Simulation summary

luzonite-type InGa3P4 [P-43m] by r2SCAN -> VBM shift per unit temperature at room temperature excluding lattice expansion 0.13 meV/K, shift of the valence band top due to zero-point vibrations in a fixed cell 29 meV, phonon-induced shift of the valence band top at room temperature in a fixed cell 54 meV
trigonal ordered W$_{0.75}$Mo$_{0.25}$Se$_{0.5}$S$_{1.5}$ [P3m1, no. 156] by r2SCAN and r2SCAN+rVV10 (remark: signs depend on the cell's orientation) -> electro-optic coefficient r$_{33}$ 0.25 pm/V, electro-optic coefficient r$_{51}$ 0.10 pm/V, electro-optic coefficient r$_{13}$ 0.04 pm/V, electro-optic coefficient r$_{22}$ 0.01 pm/V
orthorhombic Rb$_{2}$CuCl$_{4}$ [Cmce, no. 64], at a temperature of 300 K by r2SCAN+rVV10 -> phonon frequency at which cumulative κ$_{lat}$ reaches 50% of the total 29 1/cm, phonon frequency at which cumulative κ$_{lat}$ reaches 90% of the total 80 1/cm
trigonal BaCa$_{2}$O$_{3}$ [P$\bar{3}$m1, no. 164], at a temperature of 300 K by r2SCAN -> phonon frequency at which cumulative κ$_{lat}$ reaches 50% of the total 82 1/cm, phonon frequency at which cumulative κ$_{lat}$ reaches 90% of the total 277 1/cm